DFT results

perovskite CaGeO3, stress-free, space group Pnma / r2SCAN+rVV10 (remark: not checked against measurements) / share of O in the valence band edge: 0.95 / share of Ge in the conduction band edge: 0.50 / share of O in the conduction band edge: 0.48
OH-terminated amorphous SiO2 (4.1 OH nm⁻²), acetylacetone (enol) adsorbed, 1.45 nm² cell / r2SCAN+rVV10 (remark: one patch of a glass that a learned potential made; the slab has a lower form) / change in the cell's dipole moment on adsorption (positive if its positive end points outward): 0.11 e Å / zero-point correction to the adsorption energy: 0.05 eV / harmonic entropy of adsorption (250 °C, 1 bar): -190 J/(mol K)
gaseous FeCp(SiH3)(CO)2⁺, cation of: dicarbonyl(cyclopentadienyl)(silyl)iron / ωB97M-V//ωB97X-D3(BJ) / ground-state spin multiplicity: 2
(100) HfF4 surface, ligand transfer F* + HCl → Cl* + HF, which hands Cl to a top Hf atom (originally bonded to 6 F), 1.52 nm² cell / r2SCAN+rVV10 / length of the new Cl-Hf bond in the product: 2.30 Å
Heusler Cu2HfAl (Fm-3m), r2SCAN structure / LAK / mean Fermi velocity: 8.38 ×10⁵ m/s
clean W(110) vs. amorphous SiO2 with 4.1 OH/nm², initial uptake of (cyclopentadienyl)trimethoxohafnium after the inhibitor aniline (100 Pa; a full layer wherever it stays), precursor at 10 Pa / transition-state theory on rev-vdW-DF2//r2SCAN+rVV10 (no better than guessing on published processes) (remark: this method missed its lab check on sticking probabilities; first steps on ideal surfaces, not a film's selectivity; one patch of a glass that a learned potential made; the slab has a lower form; this approach missed its lab check on selectivity; uptake on W(110) is rough) / log10 of the uptake rate on W(110) over that on SiO2 (150 °C): -5.6 / log10 of the uptake rate on W(110) over that on SiO2 (250 °C): -6.4 / log10 of the uptake rate on W(110) over that on SiO2 (350 °C): -5.9
stack of HfO2/nitrided SiO2 on Si(001), interface 2, the first interface of SiO2 with HfO2 / r²SCAN (remark: one small model of the interface; the same calculation in HSE06 missed its lab check) / valence band offset (VBM of amorphous SiO2 less that of amorphous HfO2): -0.24 eV / conduction band offset (CBM of amorphous HfO2 less that of amorphous SiO2): -1.68 eV
added carbon atom in amorphous Ta36Si14N50, in one cell, at the highest saddle of the easiest endless path, with nearby atoms Si 1.84, Ta 2.03, Ta 2.11, Ta 2.37 Å away, without zero-point energy / r²SCAN (remark: not checked against measurements; for H in metallic glasses such barriers are mostly above the measured ones; a learned potential made the glass) / activation energy of permeation (per atom, from diamond): 2.77 eV / activation energy of diffusion: 2.73 eV
Ru(EtCp)(dmpd) adsorbed on Ru(0001), dmpd: 2,4-dimethylpentadienyl / rev-vdW-DF2 (remark: an adsorbed state has a lower form, perhaps behind a barrier) / zero-point energy change on adsorption: -0.1 eV / net Bader charge on the adsorbate: 0.10 e / work function change on adsorption (one adsorbate per 1.59 nm²): -1.54 eV / highest harmonic wavenumber of the adsorbate: 3145 cm-1
indium gallium zinc oxide (R3m, #160), Pb_Zn, with the pure elements as reservoirs / rev-vdW-DF2 with HSE06 band edges (remark: not checked against measurements) / formation energy with Fermi level in mid gap: 1.24 eV / most stable charge with Fermi level in mid gap: 2 e
H/Co(0001) (θ = 1 ML, fcc hollows), reaction BuSH → SH* + C4H9* (BuSH = butanethiol), 0.84 nm² cell, gas at 10 Pa / transition-state theory on r2SCAN+rVV10 (remark: this method missed its lab check on sticking probabilities; with estimated vibrations) / log10 of the prefactor of the reaction from the adsorbed state in s⁻¹ (250 °C): 11.6 / log10 of the rate constant of the reaction from the adsorbed state in s⁻¹ (250 °C): -6.7
wurtzite GaN with 8.33% Be and 8.33% Zr on the cation sublattice, stress-free, one quasi-random Ga40Be4Zr4N48 cell / HSE (remark: not checked against measurements) / longitudinal sound speed along c at open circuit: 7.75 km/s
Pmn21-HfO2 (polar orthorhombic) as a freestanding (110) slab 5 cation layers thick, indexed on a 3.4 × 5.1 × 3.8 Å cell, at -1.5% biaxial strain, bare / r2SCAN+rVV10 (remark: not checked against measurements) / mean bond length in cation layer 1 (counted from the surface, mean of both faces): 2.107 Å / mean bond length in cation layer 2 (counted from the surface, mean of both faces): 2.116 Å / mean bond length in cation layer 3 (counted from the surface, mean of both faces): 2.117 Å
cubic diamond (carbon), Pt_C, charge -1, 3 unpaired electrons, no free-carrier scattering, 1e20 defects/cm³ / PBEsol (partly with r2SCAN force constants) + T-matrix and Boltzmann transport (remark: the same calculation in r2SCAN missed its lab check on dopants that give free carriers; leaves out scattering by the defect's spin or reorientation; from a small supercell, whose images affect the defect strongly) / lattice thermal conductivity at 200 K: 485 W/(m K) / lattice thermal conductivity at 400 K: 434 W/(m K) / lattice thermal conductivity at 600 K: 392 W/(m K)
CuAl (C2/m), Mg on Al's site, the 2d Al site, cell with β = 125° / r²SCAN (remark: not checked against measurements) / formation energy relative to that of Mg's most stable site (extreme Cu-rich limit, where a native defect costs no energy): 0.21 eV / formation energy relative to that of Mg's most stable site (extreme Al-rich limit, where a native defect costs no energy): 0.21 eV / formation energy relative to that of Mg's most stable site (chemical potentials midway between their two extremes): 0.21 eV
splitting of P(CH3)2* into co-products PCH3* and CH3* on the (111) face of copper / harmonic transition-state theory on r2SCAN+rVV10//rev-vdW-DF2 (remark: the same calculation in rev-vdW-DF2 missed its lab check on barriers) / log10 of the forward rate constant in s⁻¹ (200 °C): -0.4 / log10 of the forward rate constant in s⁻¹ (300 °C): 1.9 / log10 of the forward rate constant in s⁻¹ (400 °C): 3.5 / log10 of the backward rate constant in s⁻¹ (300 °C, per site at unit coverages): 4.6
hydroxylated m-ZrO2(-111) with 4.5 × 10¹⁴ bridging OH/cm², reaction C4H10O3P* + H2O → BuPO3H2 + OH* at a full inhibitor layer of butylphosphonic acid (bound by BuPO3H2 + OH* → PC4H10O3* + H2O; 4.5 per nm²), 1.33 nm² cell / r2SCAN+rVV10 (remark: this method missed its lab check on layers' densities and losses; a higher saddle may lie on the way; the reference surface relaxed to a lower form) / activation barrier (from the adsorbed state): 0.75 eV / transition-state energy (relative to the separated reactants): 0.33 eV
amorphous multicomponent oxide with In, Ga and Zn cations in a mole ratio of 3:1:2, O atom (bonded to 1 In and 2 Ga; 3.87 Å from the defect) at interstitial H (charge +1; as a hydroxyl; nearest metals Zn at 2.2 Å, Ga at 2.5 Å, Ga at 2.8 Å, Zn at 2.8 Å and In at 3.0 Å) / HSE06 on r2SCAN geometries (remark: such values missed their lab check; a learned potential made the glass; the sign means little, as η is near 1) / quadrupole coupling C_Q of ¹⁷O: -4.95 MHz
self-trapped holes (a peroxide at charge +2) in amorphous In-Ga-Zn oxide (In:Ga:Zn = 2:1:3), on atoms within a few Å of an O site at the top of the valence band, originally bonded to Zn at 1.93 Å, In at 2.04 Å, In at 2.07 Å / r²SCAN (remark: a learned potential made the glass; not checked against measurements, and a related check on crystals missed; one site in one model; the holes would rather be in the valence band) / transition level below conduction band (+2/0): 1.25 eV / transition level above valence band (+2/0): -0.06 eV
gas-phase reaction GaCl2(Me-amd) → GaCl(Me-amd) + Cl, Me-amd: N,N'-dimethylacetamidinato / a collision-limit estimate on CCSD(T)//PBE0-D3(BJ) (remark: not checked against measurements) / log10 of an upper bound on the high-pressure rate constant in s⁻¹ (200 °C): -31.6 / log10 of an upper bound on the high-pressure rate constant in s⁻¹ (300 °C): -23.1 / log10 of an upper bound on the high-pressure rate constant in s⁻¹ (400 °C): -17.2
pristine W(110), reaction C4H7O* → C3H7* + CO* at a full inhibitor layer of butanoic acid (bound by nPrCOOH → C4H7O* + O* + ½ H2; 4.0 per nm²), 1.48 nm² cell / transition-state theory on r2SCAN+rVV10 (remark: this method missed its lab check on layers' densities and losses; faster ways of decomposing weren't searched; the product can fall back, so it assumes a further step that takes 1 s; the products may lie far above their lowest places) / log10 of the net rate per site in s⁻¹, ignoring competing reactions (150 °C): -20.4 / log10 of the net rate per site in s⁻¹, ignoring competing reactions (250 °C): -16.5 / log10 of the net rate per site in s⁻¹, ignoring competing reactions (350 °C): -13.9 / log10 of the net rate per site in s⁻¹, ignoring competing reactions (450 °C): -12.0
gas-phase reaction Hf(iBu)(OMe)3 → Hf(OMe)3 + iBu / ωB97M(2)//PBE0-D3(BJ) (remark: not checked against measurements) / bond dissociation enthalpy at 298 K: 309.0 kJ/mol
diamond cubic Si (Fd-3m), Al on Si's site next to interstitial Fe, charge 0, spin 3/2, about Cs symmetry, nucleus: Si with 3 Si at 2.35 to 2.36 Å, 1 Al at 2.49 Å and 1 Fe at 2.68 Å, 2.68 Å from the atom with the most spin / DD-PBE0 on HSE06 geometries (remark: the isotropic part lacks core polarization) / isotropic ²⁹Si hyperfine coupling a: -11.6 MHz / axial ²⁹Si hyperfine coupling b (A∥ = a + 2b): -2.45 MHz
subsurface carbon occupying an interstitial position in Pd(100), 1.6 C atoms/nm², most stable site 2.15 to 4.3 Å deep / rev-vdW-DF2 (remark: this method missed its lab check on pure metals) / absorption energy (C taken from gaseous CH4 minus 2 H2, negative if exothermic): 1.48 eV / energy relative to C on the surface: 0.72 eV
pristine Mo(110), reaction C5H7O2* + H2 → Hacac + H* at a full inhibitor layer of acetylacetone (enol) (bound by Hacac → C5H7O2* + ½ H2; 3.3 per nm²), 1.54 nm² cell, gas at 10 Pa / transition-state theory on r2SCAN+rVV10 (remark: this method missed its lab check on layers' densities and losses) / Arrhenius activation energy of the reaction from the adsorbed state (250 °C): 0.64 eV / log10 of the prefactor of the reaction from the adsorbed state in s⁻¹ (250 °C): 9.2 / log10 of the rate constant of the reaction from the adsorbed state in s⁻¹ (250 °C): 3.1 / log10 of the reverse rate constant in s⁻¹ (250 °C): 10.7 / Arrhenius activation energy of desorption of the gaseous product (250 °C): 0.96 eV / log10 of the prefactor of desorption of the gaseous product in s⁻¹ (250 °C): 20.3
gas-phase dissociative ionization e⁻ + TiCp(OMe) → Ti(OMe)⁺ + Cp + 2 e⁻ / r2SCAN-D4//ωB97X-D3(BJ) (remark: not checked against measurements) / thermochemical threshold energy at 0 K: 10.50 eV
amorphous multicomponent oxide with In, Ga and Zn cations in a mole ratio of 1:1:4, metal with a share of the trapped electrons at interstitial H (charge -1; with two electrons trapped on metals) / HSE06 ΔSCF on r2SCAN geometries (remark: not checked against measurements; a learned potential made the glass; without the cell's charged background, about 0.2 eV higher per unit of positive charge; some sites may ionize in a larger cell; some sites aren't minima in HSE06; some sites include a lasting rearrangement of the glass; most sites are probably less stable than at charge +1) / core-level In 3d binding-energy shift (relative to its element's mean in the defect-free film, mean over 16 sites where that is In): -0.56 eV / core-level In 3d binding-energy shift (relative to its element's mean in the defect-free film, lowest of 16 sites where that is In): -0.96 eV / core-level In 3d binding-energy shift (relative to its element's mean in the defect-free film, highest of 16 sites where that is In): -0.17 eV / core-level In 3d binding-energy shift (relative to its element's mean in the defect-free film, mean over the 8 sites where it's bonded to 3 O): -0.51 eV / core-level In 3d binding-energy shift (relative to its element's mean in the defect-free film, mean over the 7 sites where it's bonded to 4 O): -0.60 eV
16-formula-unit anatase TiO2 cell containing 1 Ba_Ti and 1 oxygen vacancy (V_O), lowest arrangement found, stress-free, space group P1 / r2SCAN+rVV10 (remark: not checked against measurements; the anatase cell is partly reconstructed) / computed band gap: 2.61 eV
titanium trialuminide (I4/mmm, #139), unsupported nanowire of diameter 0.46 nm with its axis along [100], made, D022 structure, 4 atoms per repeat, as Al3Ti / r²SCAN (remark: not checked against measurements; magnetic here, unlike the bulk, perhaps spuriously) / excess energy over the bulk crystal (0 K): 1.785 eV/atom / excess energy per nominal surface area (0 K): 2.09 J/m²
gas-phase reaction Al(CH3)3 + HOSiH2OSiH2OH → Al(OSiH2OSiH2OH)(CH3)2 + CH4, second reactant: a molecular model of a pair of neighbouring silanols; surface modeled: silica / ωB97X-D3(BJ) (remark: the new group bends back onto the metal, which a surface may not allow) / Al-O distance (new bond in the first product): 1.75 Å / Al-O Mayer bond order (new bond in the first product): 0.94 / Hirshfeld charge on the Al in the first product: 0.52 e
Si–C scission (cluster: SiF3-CH3, model for: low-k OSG, etchant: HF, solvent: water), 6 further explicit waters, etchant at 1 mol/L, associative path / ωB97M-V/SMD//B3LYP-D4 (remark: this method missed its lab check; the change with temperature is unreliable) / Gibbs energy barrier at 80 °C (largest rise from the reactants or any minimum reached first): 151.2 kJ/mol / log10 of the Eyring rate per bond in s⁻¹ (80 °C, 1 mol/L of etchant): -9.5
elementary step N2H4* + Cl* → NH2NH* + HCl* on Ni(111) / optB88-vdW//rev-vdW-DF2 (remark: the same calculation in rev-vdW-DF2 missed its lab check; probably too high; only an estimate, as no saddle converged) / activation barrier from the separately adsorbed reactants: 1.36 eV